SiO2 on Si(001) (model 3), added O atom (bonded to 1 H at 0.97 Å and 1 Si at 1.64 Å with an angle of 119°; 0.1 Å into the amorphous SiO2 from the interface) at a Si dangling bond (backed by three Si, a centre of the Pb family) with added OH (charge 0; 0.3 Å into the Si from the interface) in a stack / PBEsol ΔSCF on HSE06 geometries (remark: atoms' shifts narrowly missed their lab check; one small model of the interface; includes a wider rearrangement of the stack; atoms move off their sites) / core-level O 1s binding-energy shift (relative to the mean line inside the amorphous SiO2 without the defect): -1.42 eV / initial-state part of the O 1s shift (relative to the mean line inside the amorphous SiO2 without the defect): -0.44 eV / final-state (screening) part of the O 1s shift (relative to the mean line inside the amorphous SiO2 without the defect): -0.98 eV
non-crystalline InGaZnO4 carrying 6.9 OH per nm² of surface, O atom (in HMoO3; bonded to Mo; accepting an H bond from O) of the adsorbed product of the step O-MoO2Cl* + H2O → O-MoO2(OH)* + HCl (earlier: MoO2Cl2 binds at O-H and loses Cl as HCl), coverage = 0.86/nm2 / r²SCAN ΔSCF on r²SCAN+rVV10 geometries (remark: not checked against measurements; one small patch, and a learned potential made the glass; the surface is metastable, as it has a lower form; the product may have lower forms) / core-level O 1s binding-energy shift (relative to O bonded to Mo in gaseous MoO2Cl2): -2.36 eV / initial-state part of the O 1s shift (relative to O bonded to Mo in gaseous MoO2Cl2): -1.22 eV / final-state (screening) part of the O 1s shift (relative to O bonded to Mo in gaseous MoO2Cl2): -1.14 eV
bare Ru(0001), O atom (bonded to Ru, and to 2 Ru of the surface; one of 2 alike) of intact adsorbed RuO4, coverage 0.99 per nm² / r²SCAN ΔSCF on r²SCAN+rVV10 geometries (remark: not checked against measurements; partly dissociated, with a bond stretched by over 18%; at best metastable, as a reacted form is lower) / core-level O 1s binding-energy shift (relative to O bonded to Ru in gaseous RuO4, after adding the adsorbate-free surface's work function): -4.67 eV / initial-state part of the O 1s shift (relative to O bonded to Ru in gaseous RuO4, after adding the adsorbate-free surface's work function): -1.20 eV / final-state (screening) part of the O 1s shift (relative to O bonded to Ru in gaseous RuO4, after adding the adsorbate-free surface's work function): -3.47 eV
hydroxylated monoclinic ZrO2(-111), with 4.5 bridging OH per nm², O atom (bonded to H and C, and to Zr of the surface; donating an H bond to O) of intact adsorbed MeOH, coverage 0.75 per nm² / r²SCAN ΔSCF on r²SCAN+rVV10 geometries (remark: not checked against measurements; a bond of the surface opens) / core-level O 1s binding-energy shift (relative to O bonded to H and C in gaseous MeOH): -1.75 eV / initial-state part of the O 1s shift (relative to O bonded to H and C in gaseous MeOH): 0.66 eV / final-state (screening) part of the O 1s shift (relative to O bonded to H and C in gaseous MeOH): -2.41 eV
Si(001) with an overlayer of HfO2, O atom (bonded to 2 Si at 1.59 to 1.67 Å with an angle of 144°; 1.6 Å from the defect's centre; 0.2 Å into the Si from the interface) at a Si dangling bond (backed by two Si and one O) (charge +1; 1.1 Å into the Si from the interface) in a stack / PBEsol ΔSCF on HSE06 geometries (remark: atoms' shifts narrowly missed their lab check; one small model of the interface) / core-level O 1s binding-energy shift (relative to the same atom without the defect): 0.48 eV / initial-state part of the O 1s shift (relative to the same atom without the defect): 0.76 eV / final-state (screening) part of the O 1s shift (relative to the same atom without the defect): -0.28 eV
2H-WSe2 [P63/mmc], Cl on Se's site next to O on Se's site, 2H polytype, at the measured lattice, charge +1, atom: O with 3 W at 2.06 to 2.07 Å, part of the defect / HSE06 ΔSCF on r²SCAN geometries (remark: such values missed their lab check) / core-level O 1s binding-energy shift (relative to O on Se's site at charge 0): 0.61 eV
a-In–Ga–Zn–O with cation ratio In:Ga:Zn = 1:1:2, O atom (neighbours Zn at 1.94 Å (which has 4 O), Zn at 1.94 Å (4 O), Zn at 2.00 Å (4 O), In at 2.25 Å (5 O)), no defects, quench #1 / HSE06 ΔSCF on r²SCAN geometries (remark: not checked against measurements; a learned potential made the glass) / core-level O 1s binding-energy shift (relative to its element's mean in the defect-free film): -0.31 eV
a-In–Ga–Zn–O with cation ratio In:Ga:Zn = 3:1:1, O atom (neighbours Zn at 1.95 Å (which has 4 O), Zn at 1.96 Å (4 O), Zn at 2.05 Å (4 O), In at 2.23 Å (6 O); 2.9 Å from the defect) at an O vacancy (charge +2; the missing O was bonded to 2 In and 2 Zn; nearest metals In at 2.0 Å, Zn at 2.3 Å, Zn at 2.3 Å, In at 3.0 Å and Zn at 3.4 Å) / LAK ΔSCF on r²SCAN geometries (remark: not checked against measurements; a learned potential made the glass; includes a lasting rearrangement of the glass; without the cell's charged background, about 0.2 eV higher per unit of positive charge) / core-level O 1s binding-energy shift (relative to its element's mean in the defect-free film): 0.51 eV
β-Si3N4 (0001) surface without adsorbates, O atom (in OH; bonded to H, and to Si of the surface; donating an H bond to N) of reacted acetic acid (split into C2H3O (on N and Si) and OH (on Si)), coverage = 0.67/nm2 / r²SCAN ΔSCF on r²SCAN+rVV10 geometries (remark: not checked against measurements; the surface is metastable, as it has a lower form; other products may be lower) / core-level O 1s binding-energy shift (relative to O bonded to H and C in gaseous AcOH): -2.78 eV / initial-state part of the O 1s shift (relative to O bonded to H and C in gaseous AcOH): -0.96 eV / final-state (screening) part of the O 1s shift (relative to O bonded to H and C in gaseous AcOH): -1.82 eV
non-crystalline Hf0.5Zr0.5O2 layer over a non-crystalline SiO2 underlayer, O atom (bonded to 2 Si at 1.57 Å with an angle of 172°; 6.0 Å into the amorphous SiO2 from the interface) in a stack / r²SCAN ΔSCF on HSE06 geometries (remark: atoms' shifts narrowly missed their lab check; one small model of the interface; includes this model's interface dipole) / core-level O 1s binding-energy shift (relative to the mean line inside the amorphous Hf0.5Zr0.5O2): 1.82 eV
non-crystalline SiO2 carrying 4.1 OH per nm² of surface, O atom (in Cl2MoO; bonded to Mo) of the adsorbed product of the step O-H* + O-MoOCl3* → (O)2MoOCl2* + HCl (earlier: MoOCl4 binds at O-H and loses Cl as HCl), coverage = 0.69/nm2 / PBEsol ΔSCF on r²SCAN+rVV10 geometries (remark: not checked against measurements; one small patch, and a learned potential made the glass; the surface is metastable, as it has a lower form; the product may have lower forms) / core-level O 1s binding-energy shift (relative to O bonded to Mo in gaseous MoOCl4): -1.02 eV
a-HfO2 on monolayer WS2, O atom (bonded to 3 Hf at 2.06 to 2.11 Å; 1.5 Å into the amorphous HfO2 from the interface) in a stack / HSE06 ΔSCF on HSE06+D3(BJ) geometries (remark: atoms' shifts narrowly missed their lab check; one small model of the interface) / core-level O 1s binding-energy shift (relative to the mean line inside the amorphous HfO2): -0.15 eV